Calculated properties

amorphous InGaZnO4, O atom (bonded to 2 In, 1 Ga and 1 Zn; 3.24 Å from the defect) at an O vacancy holding one H (charge +1; as H on metal; the missing O was bonded to 2 Ga and 1 Zn; nearest metals Zn at 2.2 Å, Ga at 2.2 Å, Ga at 2.4 Å, Zn at 2.8 Å and Ga at 3.2 Å)
functional: HSE06 on r2SCAN geometries
remark: such values missed their lab check; a learned potential made the glass
quadrupole coupling C_Q of ¹⁷O: -3.31 MHz